Calculated properties

Task: estimate the r2SCAN+rVV10 result for the reaction Zr-O + H2 → Zr-H + H-O of one molecule with one Zr-O bond in amorphous Zr2Al2O7 (at one 2.16 Å bond picked as typical, with the attacked Zr bonded to 6 O, and the leaving O to 1 Al and 2 Zr at angles of 117° and 125° to the bond, in the product) (remark: a learned potential made the glass; other bonds change too; the attacked bond doesn't fully break).
Answer: Bader charge on the attacked Zr atom 2.62 e, AIM charge on the departing oxygen atom -1.42 e, QTAIM charge of the molecule's attacking H atom -0.54 e and atoms-in-molecules (AIM) net charge of the transferred hydrogen 0.61 e

Task: estimate the r2SCAN+rVV10 result for the reaction Zr-O + H2S → Zr-SH + H-O of one molecule with one Zr-O bond in amorphous ZrO2 network (at one 2.23 Å bond picked for a low transition state, with the attacked Zr bonded to 6 O, and the leaving O to 4 Zr at angles of 96°, 100° and 121° to the bond, at the transition state) (remark: a learned potential made the glass; other bonds change too; the attacked bond doesn't fully break).
Answer: Bader charge on the attacked Zr atom 2.60 e, AIM charge on the departing oxygen atom -1.33 e, QTAIM charge of the molecule's S atom -0.40 e and atoms-in-molecules (AIM) net charge of the transferred hydrogen 0.28 e